Computed values

We ran PBE0@PBE on ordered Sn0.5Si0.5O2 (space group F-43m) (using the GeSiO4 cell parameters) and found that its calculated smallest direct gap is 6.903 eV.
When an isolated sheet of Bi2Te2S is calculated with DFT-HSE06, the calculated band gap is 1.5 eV.